Within PET-OMat-S (machine-learned potential), Cd<sub>3</sub>HgTe<sub>4</sub>(0 1 0) (Cm, monoclinic) (11.5 Å film) is found to have an E<sub>surf</sub> of 0.1 J/m2.
Mg<sub>2</sub>AsI(11-20) (R3m, rhombohedral) (11.0 Å film) was studied in PET-OMAD-S (machine-learned potential), where its E<sub>surf</sub> equals 0.3 J/m2.
Within SevenNet-0 (machine-learned potential), rock salt zirconium(III) nitride(0 0 1) (4.6 Å film) is found to have an E<sub>surf</sub> of 1.1 J/m2.
The (001) surface of reidite (ZrSiO4) (I41/a) (10.5 Å film) was studied in MACE-MPA-0 (machine-learned potential), where its E<sub>surf</sub> equals 0.8 J/m2.